{"formula": "SiH adlayer on the Mo(110) surface", "case": "lateral cell area: 1.12 nm²", "xc": "rev-vdW-DF2", "E_f per adsorbate at 0.9 nm⁻² (average, referenced to SiH4(g) and H2(g)) [eV]": -1.50, "E_f per adsorbate at 2.7 nm⁻² (average, referenced to SiH4(g) and H2(g)) [eV]": -1.55, "E_f per adsorbate at 5.3 nm⁻² (average, referenced to SiH4(g) and H2(g)) [eV]": -1.56, "E_f per adsorbate at 8.0 nm⁻² (average, referenced to SiH4(g) and H2(g)) [eV]": -1.55, "E_f per adsorbate at 10.7 nm⁻² (average, referenced to SiH4(g) and H2(g)) [eV]": -1.44, "E_f per adsorbate at 12.5 nm⁻² (average, referenced to SiH4(g) and H2(g)) [eV]": -1.28}